Simulation summary

Crystal & Space group & Theory & Result \\
\hline
Sc$_{3}$NiIr$_{2}$Sn$_{3}$ & P-62m, hexagonal & DFT (r2SCAN) & formation energy -0.83 eV per atom \\
ScNiGa2 & Cmcm & DFT (r2SCAN) & elastic constant (C44) 83.1 GPa; elastic constant (C55) 111 GPa; elastic constant (C66) 52.9 GPa \\
PbPaCl6 & C2/m & r2SCAN+rVV10 & volume 31.2 Å³ per atom \\
SrSb$_{2}$B$_{4}$O$_{12}$ & C2/c, monoclinic & DFT (r2SCAN) & elastic constant (C46) 33.3 GPa \\